DFT results

With r²SCAN, we obtain for bismuth titanium oxide (Bi$_2$Ti$_2$O$_7$) (space group C2/m) a distance to the next valence band of 0.69 eV.

Calculations on triclinic C₁₄H₂₈CoNa₂O₂₀ (space group P1̄, no. 2) with r2SCAN+U+rVV10 yield a formation energy of -0.9 eV per atom.